Simulation summary

Formula & Space group & System & Functional & Remark & Result \\
\hline
ZnInGaO$_4$ & #160 & Sb$_{\mathrm{Ga}}$ & r²SCAN & this charge state isn't settled & distance from the Sb atom to its nearest neighbour, O (charge +1) 2.00 Å; displacement of the Sb atom from the lattice site (charge +1) 0.02 Å; distance from the Sb atom to its nearest neighbour, O (charge 0) 2.09 Å; displacement of the Sb atom from the lattice site (charge 0) 0.05 Å \\
anatase TiO$_2$ & - & Sb$_{\mathrm{Ti}}$ & r²SCAN & - & distance from the Sb atom to its nearest neighbour, O (charge +1) 1.95 Å; displacement of the Sb atom from the lattice site (charge +1) 0.01 Å \\
cubic Sc2O3 & Ia-3 & Sb on Sc's site, on the 8a site with 6 O neighbours at a mean 2.12 Å & HSE & - & distance from the Sb atom to its nearest neighbour, O (charge +2) 1.99 Å; displacement of the Sb atom from the lattice site (charge +2) 0.00 Å; distance from the Sb atom to its nearest neighbour, O (charge 0) 2.13 Å; displacement of the Sb atom from the lattice site (charge 0) 0.15 Å \\
WO$_3$ & #14 & Sb$_{\mathrm{W}}$ & DD-RSH-CAM & this charge state isn't settled & distance from the Sb atom to its nearest neighbour, O (charge +3) 1.83 Å; displacement of the Sb atom from the lattice site (charge +3) 0.68 Å; distance from the Sb atom to its nearest neighbour, O (charge 0) 1.90 Å; displacement of the Sb atom from the lattice site (charge 0) 0.29 Å; distance from the Sb atom to its nearest neighbour, O (charge -1) 1.88 Å; displacement of the Sb atom from the lattice site (charge -1) 0.10 Å \\